Simulation summary

Crystal; Space group; Method; Remark; Result
P63/mmc MoS2(0001) on an I4/mmm KrF2(112) substrate; -; r2SCAN+rVV10 with HSE06 band edges; -; "valence offset (film less substrate) 3.81 eV; conduction offset (film less substrate) 0.617 eV"
P-3m1 SrZn2As2(10-11)/Pnma CsPbBr3(010) stack; -; r2SCAN+rVV10; -; "work of separation 0.551 J/m²; shortest distance across 2.69 Å; interface dipole -0.957 eV"
Pnma Sr2Si(100) on a P-6m2 InSe(0001) substrate; -; r2SCAN+rVV10 with HSE06 band edges; -; "valence offset (film less substrate) 1.19 eV; conduction offset (film less substrate) 0.885 eV"
Fm-3m Al(110)/R-3c AlF3(10-14) stack; -; r2SCAN+rVV10; -; "shortest distance across 1.87 Å; interface dipole -1.91 eV"
La8Bi5Te; No. 82; r²SCAN; -; "density 7.89 g/cm³; energy above competing phases 53 meV/atom; cohesive energy 4.40 eV/atom; states at Fermi level 0.96 per eV per atom"
Fm-3m HfC(100) on Fm-3m RbF(100); -; r2SCAN+rVV10; this method failed a lab check: work of separation; work of separation 0.421 J/m²
SrNi5P2; No. 71; r²SCAN; -; "density 6.77 g/cm³; energy above competing phases 44 meV/atom; cohesive energy 4.55 eV/atom; states at Fermi level 0.67 per eV per atom"
C2/m Al2O3(100) on a Fm-3m RbCl(100) substrate; -; r2SCAN+rVV10 with HSE06 band edges; -; "valence offset (film less substrate) -0.446 eV; conduction offset (film less substrate) -0.100 eV"
P63/mmc CuScO2(11-20)/P4/nmm Bi2OS2(001) stack; -; r2SCAN+rVV10; -; "work of separation 0.797 J/m²; shortest distance across 2.67 Å; interface dipole -0.725 eV"
a-Al0.9B0.1O0.6N0.6 on a GaN substrate; -; r2SCAN with hybrid band edges; "a learned potential made the glass; this method failed a lab check: barrier for electrons"; electron barrier 1.79 eV
Zr3Ir/a-ZrO2 stack; -; r²SCAN; a learned potential made the glass; "work function of the parted electrode 3.44 eV; unrelaxed work of separation 3.79 J/m²"
P-4m2 AlGaAs2(100) [zincblende (110)] on a P-4m2 AlInP2(100) [zincblende (110)] substrate; -; r2SCAN+rVV10 with HSE06 band edges; -; "valence offset (film less substrate) 0.447 eV; conduction offset (film less substrate) 0.0101 eV"
MgWRh2; No. 225; r²SCAN; -; volume 14.9 Å³ per atom
Fm-3m MgS(100) on a Fm-3m KBr(100) substrate; -; r2SCAN+rVV10 with HSE06 band edges; -; "valence offset (film less substrate) 1.12 eV; conduction offset (film less substrate) -0.559 eV"
P63/mmc TaS2(0001) on I41/amd HfSiO4(100); -; r2SCAN+rVV10; this method failed a lab check: work of separation; work of separation 0.412 J/m²
AlGaAs (12.5% Al)/AlPSb (25% Sb) heterostructure on GaAs(001); -; HSE06 with spin–orbit coupling; -; "electron barrier from the first layer into the second -0.224 eV; hole barrier from the first layer into the second 0.289 eV; theoretical first layer's gap 1.44 eV; theoretical second layer's gap 1.50 eV"
Pm-3m RbCaF3(100) with a P-421c Pd4S(001) overlayer; -; r2SCAN+rVV10 with HSE06 band edges; this method failed a lab check: a barrier's change between two metals on one substrate; "electron barrier 3.71 eV; hole barrier 5.01 eV"
CF/BiOI vdW heterojunction; -; HSE06 with r2SCAN's spin-orbit shift; -; "theoretical lower sheet's gap 2.01 eV; theoretical upper sheet's gap 4.91 eV"
Pnma ScAlO3(001) on a Fm-3m PbS(110) substrate; -; r2SCAN+rVV10 with HSE06 band edges; -; "valence offset (film less substrate) -2.56 eV; conduction offset (film less substrate) 3.53 eV"
Sc4In2O9; No. 165; G0W0@r2SCAN, before the exciton; -; theoretical band gap by G0W0, before the exciton 5.85 eV
β-Al0.75In0.5Ga0.75O3/β-(In0.125Ga0.875)2O3 heterostructure on β-Al0.5Ga1.5O3(010); -; a dielectric-dependent hybrid with spin–orbit coupling; -; "electron barrier from the first layer into the second -0.149 eV; theoretical first layer's gap 4.94 eV; theoretical second layer's gap 4.89 eV"
C2/c SrGa4O7(100)/Pna21 BeSiN2(100) stack; -; r2SCAN+rVV10; -; "work of separation 2.95 J/m²; shortest distance across 1.61 Å; interface dipole 1.79 eV"
BN/PtSSe vdW heterojunction; -; r2SCAN+rVV10 with HSE06 band edges; this method failed a lab check: barrier for holes; hole barrier from the lower sheet into the upper 0.731 eV
P63mc AlN(11-20)/R-3m KDyS2(10-14) stack; -; r2SCAN+rVV10; -; "work of separation 0.875 J/m²; shortest distance across 2.33 Å; interface dipole 0.831 eV"
Fm-3m K2SiF6(111) on P63/mmc GaSe(0001); -; r2SCAN+rVV10 with HSE06 band edges; -; "valence offset (film less substrate) -4.41 eV; conduction offset (film less substrate) 4.00 eV"
Fm-3m Fe3Si(100) on P63/mmc Ru(10-10), fit 2; -; r2SCAN+rVV10; -; "work of separation 5.33 J/m²; shortest distance across 2.45 Å; contact potential -0.510 eV"
TaNbAl6; P4/mmm; r2SCAN+rVV10; -; "work of adhesion to MgO(001) by r2SCAN+rVV10 0.73 J/m²; wetting ratio with MgO(001) by r2SCAN+rVV10 0.16"
P42/mnm MgSb2O6(001)/I41/a CaWO4(101) stack; -; r2SCAN+rVV10; -; "work of separation 1.19 J/m²; shortest distance across 2.06 Å; interface dipole 1.82 eV"
R-3m GeSb2Te4(0001)/Fd-3m Si(110) stack, coincidence cell 3; -; r2SCAN+rVV10; -; "work of separation 0.931 J/m²; shortest distance across 2.59 Å; interface dipole -0.0938 eV"
P42/mnm TaO2(100)/P42/mnm RuO2(100) stack; -; r2SCAN+rVV10; -; "work of separation 3.58 J/m²; shortest distance across 1.81 Å; contact potential -0.873 eV"
Fm-3m Ba2MgWO6(110) on a F-43m ZnSe(110) substrate; -; r2SCAN+rVV10 with HSE06 band edges; -; "valence offset (film less substrate) -2.04 eV; conduction offset (film less substrate) -0.0887 eV"
Im-3m Na(100)/Fd-3m LaPt2(100) stack; -; r2SCAN+rVV10; -; "work of separation 1.26 J/m²; shortest distance across 2.80 Å; contact potential -1.32 eV"